compound & symmetry & method & remark & enthalpy of mixing ΔH_mix from the I-4 end members Ag2AlBS4 and Na2AlBS4 [meV atom⁻¹] \\
\hline
AlAgNaBS4 & #5 & DFT-LDA & doubtful: it includes the strain energy of another functional's geometry & 41.43 \\
Na3AgAl2B2S8 & C2 & HSE06 hybrid DFT & doubtful: it includes the strain energy of another functional's geometry & -1.297 \\